r2SCAN+rVV10 predicts that a slab model of the orthorhombic Pca21 Hf<sub>0.5</sub>Zr<sub>0.5</sub>O<sub>2</sub> (100) surface (free-standing, 6 cation layers) (spontaneous polarization along c, Hf/Zr/Hf/Zr plane sequence, top and bottom surfaces each with 2 H<sub>2</sub>O added per 26 Å²) (remark: not checked against measurements) has an E<sub>form</sub> from bulk monoclinic P21/c and free molecular H<sub>2</sub>O at 0 K of 20.4 meV per cation.
RPBE//rev-vdW-DF2 gives SiH<sub>3</sub> adsorbate on Ru(0001) predosed with 1.3 hfac per square nanometre (1.59 nm² cell, hfac: hexafluoroacetylacetonate) (remark: the same calculation in rev-vdW-DF2 missed its lab check on clean surfaces; the clean surface's cell may differ in width) an adsorption energy relative to that on the clean surface (positive = destabilized) of 0.03 eV.
DFT-r2SCAN predicts that cleavage along the (0001) plane of Ga<sub>2</sub>O<sub>3</sub> (space group R-3c, No. 167) (rhombohedral, corundum-structured) (remark: this method missed its lab check; leaves out plastic flow and lattice trapping) has a K_Ic (Griffith) of 0.85 MPa m^0.5.
transition-state theory on rev-vdW-DF2//r2SCAN+rVV10 predicts that the reaction Ga(C2H5)3(g) → Ga(C2H5)2* + C2H5* (dissociative adsorption; Ga(C2H5)2 goes to the Sb atom and C2H5 to the In atom) at two bonded surface atoms (bare In and bare Sb) on clean InSb(110) (1.80 nm² cell) (remark: r2SCAN+rVV10 missed its lab check on barriers) has a log₁₀ of the first-order rate constant for reaction from the adsorbed state, in s⁻¹, at 300 °C of 9.4, a log₁₀ of the first-order rate constant for reaction from the adsorbed state, in s⁻¹, at 400 °C of 9.8 and a log₁₀ of the first-order rate constant for reaction from the adsorbed state, in s⁻¹, at 500 °C of 10.1.
HSE06 on r2SCAN geometries gives an O atom (bonded to 1 In and 3 Zn; 3.32 Å from the defect) at interstitial H (charge +1; as a hydroxyl; nearest metals Ga at 2.5 Å, In at 2.5 Å, Ga at 2.8 Å, Zn at 2.9 Å and In at 2.9 Å) in amorphous oxide with a metal composition of In:Ga:Zn = 2:1:3 (remark: such values missed their lab check; a learned potential made the glass) a ¹⁷O QCC (C_Q) of 1.56 MHz.
RPBE predicts that Nb at the coincidence interface of Ru(0001) with bcc Ta(110) (areal solute density 1/0.76 nm⁻², commensurate 6:5 surface cells, θ = 19.5°, ε(Ta) = 0.2%, -1.8%) (remark: the same calculation in r2SCAN missed its lab check; an idealized interface, with no sites tried inside the Ta; the conductor would break within itself first) has a Rice-Wang change in work of separation per solute atom, solute on the Ru fracture surface (negative if embrittling) of -0.17 eV.
DFT-r2SCAN gives O at the Σ5(001) twist GB in fcc Al (solute coverage 1.25 atoms/nm²) (remark: this method missed its lab check) a lowest segregation energy E<sub>seg</sub>,min with respect to the most stable solute site in bulk Al (negative if bound) of -0.19 eV.
harmonic transition-state theory on r2SCAN+rVV10//rev-vdW-DF2 gives the reaction Ir(MeCp)(cod)* → Ir(cyclo[C(CH2)CHCHCHCH])(cod)* + H* on Ir(211) precovered with 7.7 CO per nm² (1.82 nm² cell, cod: 1,5-cyclooctadiene) (remark: the same calculation in rev-vdW-DF2 missed its lab check on clean surfaces' barriers; may be too fast, as any rise to the separated fragments isn't counted) a log10 of the forward rate coefficient in s⁻¹ at 200 °C of 7.9, a log10 of the forward rate coefficient in s⁻¹ at 300 °C of 8.8 and a log10 of the forward rate coefficient in s⁻¹ at 400 °C of 9.4.
r2SCAN ΔSCF predicts that a metal with a share of the trapped electrons at an O vacancy (charge 0) in amorphous InGaZnO<sub>4</sub> generated with a cooling rate of 3 K/ps (remark: not checked against measurements; a learned potential made the glass; some sites may ionize in a larger cell; some sites include a lasting rearrangement of the glass) has an In 3d binding energy minus its mean value in the defect-free film (averaged over 22 In sites) of -0.31 eV, an In 3d BE shift vs. the defect-free film's In mean (lowest of 22 In sites) of -0.81 eV, an In 3d chemical shift with respect to the average In 3d binding energy in the defect-free film, highest of 22 sites where that atom is indium of 0.28 eV, an In 3d ΔBE spread (1σ over the 22 selected sites that are In) of 0.29 eV, a mean In 3d core-level binding-energy shift over the 4 sites bonded to 3 O (relative to the In mean in the defect-free film) of -0.20 eV and a mean In 3d core-level binding-energy shift over the 9 sites bonded to 4 O (relative to the In mean in the defect-free film) of -0.30 eV.
r2SCAN + dilute-defect thermodynamics with r2SCAN vibrations predicts that the Al<sub>i</sub> defect in Al<sub>2</sub>Ca (space group Fd-3m, No. 227) (Al-Al split interstitial on the Al site, lowest-energy configuration found) (remark: not checked against measurements) has a log10 c<sub>eq</sub> (per lattice site) at 400 °C, stoichiometric composition of -19.5, a log₁₀ of the thermal-equilibrium defect concentration per lattice site at 400 °C for an 0.2 at.% Al excess of -17.2 and a log₁₀ of the thermal-equilibrium defect concentration per lattice site at 400 °C for an 0.2 at.% Ca excess of -22.7.
G₀W₀@r2SCAN + r2SCAN relaxation energies gives Ce on Ge's site in alpha-quartz GeO2 (space group P3121) (remark: less sure for a partly filled d or f shell; the host's gap may be too narrow; a doubtful quasiparticle; not converged with the cell's size; not checked against measurements) an acceptor level (0/1-) above E<sub>v</sub> of 5.39 eV.
r2SCAN on r2SCAN+rVV10 geometries gives an M-phase (P21/c) ZrO<sub>2</sub> (111) film with 6 layers of metal ions and vacuum on both sides (bare, 1 Ge_Zr per 49 Å² cell, dopants in the surface cation layer) (remark: the same calculation in r2SCAN+rVV10 missed its lab check; includes a lasting rearrangement of the host) an E(Ge at site) − E(Ge at mid-film), negative if favorable of -0.747 eV per Ge.